Computed values

triclinic PdNiCo₂Fe [P-1, #2], 60% unlike-species pairs, P-1 ordering; WC (remark: doubtful: it includes the strain energy of another functional's geometry); ΔE relative to the P-1 ordered structure (80% unlike pairs) 8.480 meV atom⁻¹
triclinic MoTaTi₂C₃ [P1, #1]; BEEF-vdW (remark: doubtful: it includes the strain energy of another functional's geometry); ΔE relative to the P-1 ordered structure (80% unlike pairs) -4.975 meV atom⁻¹